Simulation summary

ZrIrGa₅ (space group No. 123) was studied in r2SCAN meta-GGA, where its density of states within about 0.2 eV of the Fermi level equals 0.340 states/eV per atom.